Calculated properties

Crystal	Space group	Case	Method	Remark	Result
BiS6Sc3	P21/m	(20-1) surface plane	r2SCAN+rVV10	about 0.8 eV more on a face of like energy	E_vac − E_CBM (semilocal DFT) 4.02 eV; semilocal IP 5.84 eV
Ba11CaO16Sr4	I4/mmm	-	r2SCAN0	-	calculated E_gap 4.40 eV
chalcopyrite BCuSe2	I-42d	-	HSE06+D3	-	calculated E_gap 2.27 eV
Ga2Al3O8	C2/m	-	r2SCAN	-	elongation of the Wulff polyhedron 1.11; flatness of the Wulff construction 1.64; Wulff-averaged surface energy 0.917 J m⁻²; formation energy of a 5 nm nanoparticle -2.539 eV per atom
C14 Mg2Sr	-	(10-12) surface plane	r2SCAN	-	specific surface energy 0.65 J m⁻²
Gd2TiO5	Pnma	-	r2SCAN	-	elongation of the Wulff polyhedron 1.21; flatness of the Wulff construction 1.126; fractional area of the dominant set of symmetry-equivalent faces on the Wulff polyhedron 51 %; Wulff-averaged surface energy 1.00 J m⁻²; formation energy of a 5 nm nanoparticle -3.546 eV per atom; particle sphericity from the Wulff construction 0.88
As4Sc5Se	Immm	(010) surface plane	r2SCAN	-	specific surface energy 0.69 J m⁻²
GeNi16O48Sn15	R3	-	r2SCAN+U	-	density ρ 6.68 g/cm^3; energy above the convex hull of competing phases 57 meV/atom